We ran DFT (r2SCAN) on a normal Ge–Ge bond in the vicinity of the Ge(001)-GeO2 interface (model no. 2) (0.0 Å into the Ge from interface 1) (remark: one site in one model; shallow levels aren't counted) and found that its stable charge across the gap of Ge is 0.00 e.